{"compound": "zinc-blende AlP", "method": "GGA-PBEsol", "cell parameter a [Å]": 5.468, "mass density [g/cc]": 2.355, "average distance from each atom to its closest neighbor [Å]": 2.368, "d_min(Al–first shell) [Å]": 2.368, "longest Al–X distance (X = first-shell neighbor) [Å]": 2.368, "measured": "a = 5.46 Å (cubic), density 2.4 g/cm³ (cubic, 300 K)"}